| Formula | Symmetry | Case | Theory | Remark | Result |
|---|---|---|---|---|---|
| alpha-yttrium dicarbide | - | dilute Al solute | r²SCAN | it replaces C; with a chemical potential of 0.0 eV for the replaced atom | enthalpy of dissolution of the solute from its elemental form 2.05 eV |
| La6TaO12 | R-3 | (10-11) surface, ending in O over O and La | r²SCAN | - | direction-averaged surface stress (tensile positive) 0.0 N/m |